- Bi2 Co1 Zr6 [P-62m, no. 189]: the RPA on formation and cohesion (on r²SCAN's orbitals) (remark: from hcp Zr and ferromagnetic hcp Co) RPA energy of formation ΔEf -0.44 eV per atom